ordered GaP0.5As0.5 (space group P-4m2, no. 115) | r2SCAN meta-GGA | calculated smallest direct gap 1.608 eV; vs experiment: GaP0.5As0.5 (alloy, F-43m): smallest direct gap = 2.04 eV (polycrystal, 1e+17 carriers per cm³, 300 K, electroreflectance)
SbCuS2 (space group P3m1, no. 156) | GW (G0W0 from PBEsol) | calculated smallest direct gap 0.380 eV; vs experiment: SbCuS2 (Pnma): smallest direct gap = 1.6 eV (300 K, optical absorption)
MgZn2S3 (space group P3m1, no. 156) | r²SCAN+D3(BJ) | calculated smallest direct gap 2.988 eV
zinc-blende GaP | GW (G0W0 from PBE) | calculated smallest direct gap 2.771 eV; vs experiment: smallest direct gap = 2.74 eV (gap at the Γ point)
C (space group Fd-3m, no. 227) | GW (G0W0 from PBE) | calculated smallest direct gap 7.376 eV; vs experiment: smallest direct gap = 7.3 eV (diamond, Γ25'v to Γ15c)
Na2O (space group Fm-3m, no. 225), [001] axis strained uniaxially by -3% | optB88-vdW | calculated smallest direct gap 2.144 eV
B3 BeSe, under an applied pressure of 10 GPa | HSE06 hybrid DFT | calculated smallest direct gap 5.993 eV; vs experiment: BeSe (zincblende, F-43m) at ambient pressure: smallest direct gap = 5.5 eV (direct gap at zone centre)
ordered ZnSe0.5Te0.5 (space group P-4m2, no. 115) | HSE06 hybrid DFT | calculated smallest direct gap 1.671 eV; vs experiment: ZnSe0.5Te0.5 (alloy, F-43m): band gap = 2.12 eV